Formula & Space group & Theory & Remark & Energy of mixing from LaFeO3 and LuFeO3 in the R-3c structure [meV/atom] \\
\hline
LaLuFe$_2$O$_6$ & R32 & HSE06 & doubtful: it includes the strain energy of another functional's geometry & 13.02 \\